Simulation summary

We ran revPBE on ordered Mg0.75Zn0.25Te [P-43m, cubic] (remark: doubtful: it includes the strain energy of another functional's geometry) and found that its excess enthalpy over a mechanical mixture of F-43m MgTe and F-43m ZnTe is 17.29 meV atom⁻¹.